- Ag-doped Σ3 (111)[11̄0] symmetric tilt grain boundary in bcc Mo, substituting for Mo 2.9 Å from the boundary plane, one solute atom per 0.69 nm²: r2SCAN meta-GGA (remark: this method missed its lab check) E_seg vs. substitutional solute in bulk Mo (E_seg < 0: segregation favored) -0.13 eV